First-principles data

cubic ordered Al0.75In0.25P (space group P-43m), ε_[001] = +1%, uniaxial; GFN1-xTB (tight binding) (remark: without LO-TO splitting); highest phonon wavenumber at q = 0 (without LO–TO splitting): 359 cm^-1